monoclinic HfO2, Si_Hf–W_Hf center, charge 0, spin 1, about C1 symmetry, nucleus: O with 1 Si at 1.70 Å, 1 W at 2.36 Å and 2 Hf at 2.42 to 2.77 Å, 2.36 Å from the atom with the most spin | PBEsol on HSE06 geometries | Fermi contact hyperfine coupling a_iso of ¹⁷O: -17.2 MHz | electron–nuclear dipolar coupling constant T for ¹⁷O (A∥ = A_iso + 2T): -1.74 MHz | electric quadrupole interaction constant eQV_zz/h of O-17: -5.24 MHz | atomic spin population (Voronoi partitioning): 0.050 electrons
theta-Al2O3 (C2/m), Mg on Al's site next to Mg on Al's site, charge +1, spin 3/2, on the Al site with 4 O at a mean 1.77 Å and the Al site with 6 O at a mean 1.93 Å, about C1 symmetry, nucleus: O with 1 Al at 1.88 Å and 2 Mg at 1.91 to 2.06 Å, with the most spin | r2SCAN on HSE06 geometries (remark: in a test radical the isotropic part was over 25% off the all-electron value) | Fermi contact hyperfine coupling a_iso of ¹⁷O: -29.5 MHz | electron–nuclear dipolar coupling constant T for ¹⁷O (A∥ = A_iso + 2T): -37.9 MHz